First-principles data

the cleavage of the Hf–O bond by H3PO4 in water for the Hf(OH)2F-OHf(OH)3 cluster model of HfO2 (3 additional explicit water molecules, 1 M etchant, pathway in which the metal first binds the incoming group) was studied in r2SCAN-D4/SMD//B3LYP-D4 (remark: this method missed its lab check; includes the metal's uptake of water; the metal may hold too few waters; forms with a further bridge, which can be much lower, were left out), where its ΔGPC relative to isolated reactants (T = 25 °C) equals -124.6 kJ/mol. Within r2SCAN-D4/SMD//B3LYP-D4, the aqueous cleavage of the Si-N bond of SiF2-NH in the ring SiF2NH(SiH2NH) (a cluster model of silicon nitride) by water (helped by H3PO4) (3 further explicit waters, etchant at 1 mol/L, associative path) (remark: this method missed its lab check) is found to have a ΔGPC relative to isolated reactants (T = 25 °C) of -115.4 kJ/mol.